Within DFT-PBEsol, Cs3NbSeTe3 in R3m is found to have an atomic volume of 45 Å3/atom.
La₃CAs in Pm-3m, no. 221 was studied in DFT-r2SCAN, where its ΔEf equals -0.6 eV/atom.
RbAlC₂O₆ in R-3, no. 148 was studied in mBEEF, where its atomic volume equals 12 Å3/atom.
Within HSE12, Pt₂Pd₂In in Immm, no. 71 is found to have an atomic volume of 16 Å3/atom.